First-principles data

| formula | space group | case | functional | result |
|---|---|---|---|---|
| B19 TiPt | Pmma, orthorhombic | (100) slab, 4.6 Å thick layer | PBE | mean distance to the closest neighbouring atom 2.635 Å; height difference between the highest and lowest nuclei in the film 2.548 Å; minimum nearest-neighbour distance 2.635 Å |
| GeBiSbSe4 | R3m, rhombohedral | sheet, 2-layer | rev-vdW-DF2 | mean distance to the closest neighbouring atom 2.812 Å; thickness t measured between outermost atomic centres 23.72 Å; avg. interlayer spacing 13.17 Å |